Simulation summary

Calculations on AlHKSb [R3m, no. 160] with PBEsol yield a V/N of 25.5 A^3/atom.
Calculations on AlInO3 [Cmc2_1, no. 36] with SevenNet-0+D3(BJ) (machine-learned potential) yield a V/N of 12.3 A^3/atom.